First-principles data

## diamond cubic silicon, gallium in an interstitial position, defect charge of +1
r2SCAN results
remark: such values missed their lab check; one k-point can split like atoms by about 0.3 eV; the frozen core may make Si's shifts 10 to 20% too large
initial-state contribution to the Si 2p XPS binding-energy shift from the pristine crystal, averaged over 4 atoms 2.5 Å from the defect centre: 0.71 eV
initial-state contribution to the Si 2p XPS binding-energy shift from the pristine crystal, averaged over 6 atoms 2.8 Å from the defect centre: 0.58 eV
initial-state contribution to the Si 2p XPS binding-energy shift from the pristine crystal, averaged over 5 atoms 4.5 Å from the defect centre: 0.28 eV

## P42/nmc tetragonal ZrO2:(La,F), La on 6.25% of cation sites, F on 3.12% of anion sites, stress-free, Zr30La2O62F2 SQS supercell, one configuration
r2SCAN results
remark: the same calculation in r2SCAN+rVV10 missed its lab check
mean static dielectric constant at fixed strain: 56.9
ε_min^S (static, smallest principal value): 19.9
intermediate principal component of the static permittivity tensor (clamped): 70.1
highest principal static relative permittivity at constant strain: 80.5

## bixbyite indium oxide (Ia-3, no. 206), indium-site vacancy, In site, CN = 6 (O), d_avg = 2.19 Å, M = 0 μB (q = -1), 1 μB (q = -2), metastable at q = -1
HISS results
remark: one charge is never the lowest (negative U); the host itself traps this carrier about as well; this method missed its lab check
(-1/-2) CTL above the VBM: 2.70 eV
(-1/-2) CTL below the CBM: 0.85 eV

## hcp Ru(11-20) with 7.5 O atoms per nm², deposited at random and annealed, mean of 2 samples, 80 Å² surface cell
r2SCAN + Boltzmann transport results
remark: this method missed its lab check
diffusivity of surface scattering, 1 - p (0 if perfectly specular): 0.826
direction-averaged (ρ − ρ_bulk)·d per surface of a thick film: 6.36 μΩ cm nm
thickness-normalised excess resistivity Δρ·d for one surface of a thick film, current in the [0001] direction: 3.56 μΩ cm nm
thickness-normalised excess resistivity Δρ·d for one surface of a thick film, current in the [1-100] direction: 9.16 μΩ cm nm

## amorphous-phase Ga2O3, O atom (bonded to 4 Ga; 3.25 Å from the defect) at interstitial H (charge -1; as a hydroxyl; nearest metals Ga at 2.3 Å, Ga at 2.5 Å, Ga at 2.6 Å, Ga at 2.9 Å and Ga at 3.2 Å)
r2SCAN results
remark: not checked against measurements; a learned potential made the glass; metals trap two of the electrons, and in HSE06 such forms are almost never as stable as charge +1; includes a lasting rearrangement of the glass; without the cell's charged background, about 0.2 eV higher per unit of positive charge; with the core hole its sign may differ
initial-state O 1s binding energy relative to the average for oxygen in the defect-free film: 0.00 eV
initial-state O 1s core-level binding energy shift relative to the same atom in the defect-free structure: -0.30 eV

## decomposition of the BN adsorbate to B and N adatoms on aluminum-terminated RuAl(100)
RPBE//rev-vdW-DF2 results
remark: not checked against measurements
ΔrE for separately adsorbed species: 1.24 eV

## SiF2I adsorbed on Co/Si-terminated CoSi2(110)
RPBE//rev-vdW-DF2 results
remark: the same calculation in rev-vdW-DF2 missed its lab check; some starts fell apart, so it may be short-lived
energy of formation from HF(g), SiH4(g), HI(g) and H2(g): -3.55 eV

## gas-phase dissociative ionization e⁻ + SiMe(vinyl) → Si(vinyl) + CH3⁺ + 2 e⁻
CCSD(T)//ωB97X-D3(BJ) results
remark: not checked against measurements
thermochemical reaction threshold ΔE(0 K): 12.96 eV